DFT results

| Crystal | Space group | System | Theory | Result |
|---|---|---|---|---|
| Nb11Mo intermetallic | Cmmm | - | PBEsol | lowest zone-center optical phonon frequency (negative if imaginary) 106.8 cm^-1 |
| Mn4AgAl5 | P4/mmm | - | PBEsol | net magnetic moment μ 0.87 Bohr magnetons per atom |
| hafnium titanium iron antimonide HfTiFe3Sb2 | R3m | - | PBEsol | volume 15.2 Å3/atom |
| silver fluoride Ag2F3 | R-3c | initialized in the R-3 phase | AM05 | D(E) averaged from about 0.2 eV below to about 0.2 eV above EF 0.432 states/eV per atom; energy difference ΔE with respect to the R-3c phase 0.00 meV/atom |